amorphous gallium zinc oxide with an atomic Ga:Zn ratio of 1:5, Zn atom (bonded to 4 O; 3.17 Å from the defect) at an O vacancy (charge +2; the missing O was bonded to 1 Ga and 2 Zn; nearest metals Ga at 1.8 Å, Zn at 2.1 Å, Zn at 2.5 Å, Zn at 3.2 Å and Zn at 3.6 Å) by r2SCAN meta-GGA (remark: not checked against measurements; a learned potential made the glass; without the cell's charged background, about 0.2 eV higher per unit of positive charge; with the core hole its sign may differ) -> initial-state Zn 1s binding-energy shift (relative to its element's mean in the defect-free film) -0.39 eV, initial-state Zn 1s binding-energy shift (relative to the same atom without the defect) 0.17 eV
amorphous 1:3:6 indium-gallium-zinc oxide, Zn atom (bonded to 4 O; 3.15 Å from the defect) at an O vacancy holding two H (charge +2; as one H on metal and a hydroxyl; the missing O was bonded to 3 In and 1 Zn; nearest metals In at 2.2 Å, In at 2.4 Å, Zn at 2.5 Å, In at 3.1 Å and In at 3.2 Å) by r2SCAN meta-GGA (remark: not checked against measurements; a learned potential made the glass; without the cell's charged background, about 0.2 eV higher per unit of positive charge; with the core hole its sign may differ) -> initial-state Zn 1s binding-energy shift (relative to its element's mean in the defect-free film) 0.16 eV, initial-state Zn 1s binding-energy shift (relative to the same atom without the defect) 0.01 eV
amorphous gallium zinc oxide with an atomic Ga:Zn ratio of 5:1, Zn atom (bonded to 4 O and 1 H; to 4 O without the defect; 2.06 Å from the defect) at interstitial H (charge -1; as H on metal; nearest metals Ga at 1.5 Å, Zn at 2.1 Å, Ga at 2.5 Å, Ga at 2.8 Å and Ga at 2.9 Å) by r2SCAN meta-GGA (remark: not checked against measurements; a learned potential made the glass; usually not the lowest form at this charge; without the cell's charged background, about 0.2 eV higher per unit of positive charge; with the core hole its sign may differ) -> initial-state Zn 1s binding-energy shift (relative to its element's mean in the defect-free film) -0.14 eV, initial-state Zn 1s binding-energy shift (relative to the same atom without the defect) 0.16 eV
amorphous gallium zinc oxide with an atomic Ga:Zn ratio of 2:1, Zn atom (bonded to 4 O; 2.80 Å from the defect) at interstitial H (charge +1; as a hydroxyl; nearest metals Zn at 2.3 Å, Ga at 2.4 Å, Zn at 2.8 Å, Ga at 3.0 Å and Ga at 3.1 Å) by r2SCAN meta-GGA (remark: not checked against measurements; a learned potential made the glass; without the cell's charged background, about 0.2 eV higher per unit of positive charge; with the core hole its sign may differ) -> initial-state Zn 1s binding-energy shift (relative to its element's mean in the defect-free film) 0.01 eV, initial-state Zn 1s binding-energy shift (relative to the same atom without the defect) 0.03 eV
amorphous gallium zinc oxide with an atomic Ga:Zn ratio of 1:2, Zn atom (bonded to 4 O; 3.99 Å from the defect) at an O vacancy (charge 0; the missing O was bonded to 2 Ga and 1 Zn; nearest metals Zn at 1.5 Å, Ga at 1.9 Å, Ga at 2.4 Å, Zn at 3.2 Å and Zn at 3.4 Å) by r2SCAN meta-GGA (remark: not checked against measurements; a learned potential made the glass; with the core hole its sign may differ) -> initial-state Zn 1s binding-energy shift (relative to its element's mean in the defect-free film) -0.29 eV, initial-state Zn 1s binding-energy shift (relative to the same atom without the defect) -0.27 eV
amorphous gallium zinc oxide with an atomic Ga:Zn ratio of 1:1, Zn atom (bonded to 5 O; 3.46 Å from the defect) at an O vacancy holding one H (charge -1; as H on metal; the missing O was bonded to 2 Ga and 1 Zn; nearest metals Zn at 1.7 Å, Ga at 1.7 Å, Ga at 2.1 Å, Zn at 3.4 Å and Ga at 3.5 Å) by r2SCAN meta-GGA (remark: not checked against measurements; a learned potential made the glass; metals trap two of the electrons; without the cell's charged background, about 0.2 eV higher per unit of positive charge; with the core hole its sign may differ) -> initial-state Zn 1s binding-energy shift (relative to its element's mean in the defect-free film) -0.86 eV, initial-state Zn 1s binding-energy shift (relative to the same atom without the defect) -0.01 eV
amorphous 2:1:3 indium-gallium-zinc oxide, Zn atom (neighbours O at 1.91, 1.92, 2.11 and 2.13 Å; nearest metal Ga at 2.88 Å; 3.93 Å from the defect) at an O vacancy (charge +2; the missing O was bonded to 1 In, 1 Ga and 2 Zn; nearest metals Zn at 2.2 Å, Ga at 2.3 Å, Zn at 2.4 Å, In at 2.6 Å and Zn at 3.4 Å) by r2SCAN meta-GGA (remark: not checked against measurements; a learned potential made the glass; without the cell's charged background, about 0.2 eV higher per unit of positive charge; with the core hole its sign may differ) -> initial-state Zn 1s binding-energy shift (relative to its element's mean in the defect-free film) 0.04 eV, initial-state Zn 1s binding-energy shift (relative to the same atom without the defect) 0.59 eV
amorphous indium zinc oxide with an atomic In:Zn ratio of 1:5, Zn atom (bonded to 4 O; 2.59 Å from the defect) at interstitial H (charge -1; as a hydroxyl; nearest metals Zn at 2.5 Å, Zn at 2.6 Å, Zn at 2.6 Å, Zn at 2.7 Å and In at 2.7 Å) by r2SCAN meta-GGA (remark: not checked against measurements; a learned potential made the glass; it may ionize in a larger cell; metals trap two of the electrons, and in HSE06 such forms are almost never as stable as charge +1; includes a lasting rearrangement of the glass; without the cell's charged background, about 0.2 eV higher per unit of positive charge; with the core hole its sign may differ) -> initial-state Zn 1s binding-energy shift (relative to its element's mean in the defect-free film) -0.23 eV, initial-state Zn 1s binding-energy shift (relative to the same atom without the defect) -0.20 eV
amorphous indium zinc oxide with an atomic In:Zn ratio of 1:3, Zn atom (bonded to 4 O; 2.97 Å from the defect) at an O vacancy holding one H (charge -1; as H on metal; the missing O was bonded to 2 In and 2 Zn; nearest metals Zn at 2.1 Å, In at 2.2 Å, In at 2.3 Å, Zn at 2.8 Å and Zn at 3.0 Å) by r2SCAN meta-GGA (remark: not checked against measurements; a learned potential made the glass; it may ionize in a larger cell; metals trap two of the electrons, and in HSE06 such forms are almost never as stable as charge +1; without the cell's charged background, about 0.2 eV higher per unit of positive charge; with the core hole its sign may differ) -> initial-state Zn 1s binding-energy shift (relative to its element's mean in the defect-free film) 0.45 eV, initial-state Zn 1s binding-energy shift (relative to the same atom without the defect) 0.10 eV
InGaZnO₄ with an amorphous structure, Zn atom (bonded to 4 O; 3.90 Å from the defect) (the lower in shift of 2 such) at an O vacancy holding one H (charge -1; as H on metal; the missing O was bonded to 2 In, 1 Ga and 1 Zn; nearest metals In at 1.8 Å, Zn at 1.9 Å, Ga at 2.3 Å, In at 2.6 Å and Zn at 3.0 Å) by r2SCAN meta-GGA (remark: not checked against measurements; a learned potential made the glass; it may ionize in a larger cell; metals trap two of the electrons, and in HSE06 such forms are almost never as stable as charge +1; without the cell's charged background, about 0.2 eV higher per unit of positive charge; with the core hole its sign may differ) -> initial-state Zn 1s binding-energy shift (relative to its element's mean in the defect-free film) -0.27 eV, initial-state Zn 1s binding-energy shift (relative to the same atom without the defect) -0.28 eV
amorphous 1:4:1 indium-gallium-zinc oxide, Zn atom (bonded to 5 O; 3.80 Å from the defect) at interstitial H (charge +1; as a hydroxyl; nearest metals Zn at 2.5 Å, Ga at 2.5 Å, Ga at 2.6 Å, Zn at 2.6 Å and Ga at 2.7 Å) by r2SCAN meta-GGA (remark: not checked against measurements; a learned potential made the glass; without the cell's charged background, about 0.2 eV higher per unit of positive charge; with the core hole its sign may differ) -> initial-state Zn 1s binding-energy shift (relative to its element's mean in the defect-free film) -0.12 eV, initial-state Zn 1s binding-energy shift (relative to the same atom without the defect) -0.11 eV
amorphous 1:1:2 indium-gallium-zinc oxide, Zn atom (neighbours O at 1.89, 1.96, 2.00 and 2.11 Å; nearest metal Zn at 3.19 Å; 2.59 Å from the defect) at interstitial H (charge +1; as a hydroxyl; nearest metals Zn at 2.4 Å, Zn at 2.6 Å, Ga at 2.6 Å, In at 2.8 Å and Ga at 2.8 Å) by r2SCAN meta-GGA (remark: not checked against measurements; a learned potential made the glass; without the cell's charged background, about 0.2 eV higher per unit of positive charge; with the core hole its sign may differ) -> initial-state Zn 1s binding-energy shift (relative to its element's mean in the defect-free film) 0.06 eV, initial-state Zn 1s binding-energy shift (relative to the same atom without the defect) 0.62 eV
amorphous In-Zn oxide (In:Zn = 1:2), Zn atom (bonded to 4 O; 3.53 Å from the defect) at interstitial H (charge -1; as H on metal; nearest metals Zn at 1.6 Å, In at 2.2 Å, Zn at 2.4 Å, Zn at 3.1 Å and In at 3.3 Å) by r2SCAN meta-GGA (remark: not checked against measurements; a learned potential made the glass; usually not the lowest form at this charge; without the cell's charged background, about 0.2 eV higher per unit of positive charge; with the core hole its sign may differ) -> initial-state Zn 1s binding-energy shift (relative to its element's mean in the defect-free film) 0.00 eV, initial-state Zn 1s binding-energy shift (relative to the same atom without the defect) -0.15 eV
amorphous 1:2:1 indium-gallium-zinc oxide, Zn atom (bonded to 5 O; to 4 O without the defect; 3.97 Å from the defect) at an O vacancy with one H 2.4 Å away (charge -1; as H on metal; the missing O was bonded to 3 Ga; the metals nearest to the vacant site are Ga at 1.4 Å, Zn at 2.0 Å, Ga at 2.3 Å, Zn at 3.0 Å and Ga at 3.2 Å) by r2SCAN meta-GGA (remark: not checked against measurements; a learned potential made the glass; metals trap two of the electrons, and in HSE06 such forms are almost never as stable as charge +1; without the cell's charged background, about 0.2 eV higher per unit of positive charge; with the core hole its sign may differ) -> initial-state Zn 1s binding-energy shift (relative to its element's mean in the defect-free film) -0.58 eV, initial-state Zn 1s binding-energy shift (relative to the same atom without the defect) -0.68 eV